DFT results

Ra3BaO4 (P-6m2) / DFT (r2SCAN) / static dielectric constant 36
RaSrHf2O6 (Cmmm) / DFT (r2SCAN) / static dielectric constant 40
cesium germanium triiodide (R3m) / r²SCAN+rVV10 / static dielectric constant 17